Ti4Ni4GeSi3 in Pm, monoclinic; DFT (PBEsol); density of states within about 0.4 eV of the Fermi energy 0.530 states/eV per atom
Ti2GeSi3 in P2/c, +1% biaxial strain in the (001) plane; DFT (PBEsol); density of states within about 0.4 eV of the Fermi energy 0.361 states/eV per atom; strain-induced change in total energy 2.337 meV/atom; mean in-plane stress (negative in compression) 3.040 GPa
Ti4GeSi7 in C2, monoclinic, -3% uniaxial strain along [001]; DFT (PBEsol); density of states within about 0.4 eV of the Fermi energy 0.326 states/eV per atom; strain-induced change in total energy 16.89 meV/atom; σ_uniaxial (tensile > 0) -12.98 GPa
NbWAl10 in P312, trigonal, +3% biaxial strain in the (0001) plane; PW91; density of states within about 0.4 eV of the Fermi energy 0.311 states/eV per atom
Sn2S2SeTe in P3m1, trigonal, -0.5% uniaxial strain along [0001]; revPBE+D3(BJ); density of states within about 0.4 eV of the Fermi energy 0.258 states/eV per atom
Ge2As2Te5 in P3m1, trigonal, P3m1 order with 14% unlike pairs; vdW-DF; density of states within about 0.4 eV of the Fermi energy 0.280 states/eV per atom
Mn2BiCl in P4mm, tetragonal; RPBE (remark: doubtful); density of states within about 0.4 eV of the Fermi energy 0.611 states/eV per atom
Sn7Si5 in P3m1, trigonal, at 0.5 GPa; DFT (PBEsol); density of states within about 0.4 eV of the Fermi energy 0.201 states/eV per atom
HfNb5N6 in R32, rhombohedral; PW91; density of states within about 0.4 eV of the Fermi energy 0.284 states/eV per atom
ZrTa2W3C6 in Cm, monoclinic; DFT (PBE); density of states within about 0.4 eV of the Fermi energy 0.374 states/eV per atom
CoAgCuAl in I-4m2, -2% biaxial strain in the (001) plane; DFT (PBEsol); density of states within about 0.4 eV of the Fermi energy 0.882 states/eV per atom; maximum site-projected spin moment 0.842 μ_B; strain-induced change in total energy 5.296 meV/atom; mean in-plane stress (negative in compression) -3.427 GPa
Pb6O in P-31c, trigonal, -1% biaxial strain in the (0001) plane; PW91; density of states within about 0.4 eV of the Fermi energy 0.444 states/eV per atom
NbWMo2Se8 in P3m1; PBE+D3(BJ); density of states within about 0.4 eV of the Fermi energy 0.218 states/eV per atom
Hf3Si3N8 in R-3m, rhombohedral, on the lattice of Ge3Si3N8; LAK; density of states within about 0.4 eV of the Fermi energy 0.016 states/eV per atom
MoReS2Te2 in Pmn2_1, orthorhombic; r2SCAN+D3(BJ); density of states within about 0.4 eV of the Fermi energy 0.280 states/eV per atom
Cd2ZnO3 in C2/m, on the lattice of Sn2ZnO3; DFT (PBEsol); density of states within about 0.4 eV of the Fermi energy 0.335 states/eV per atom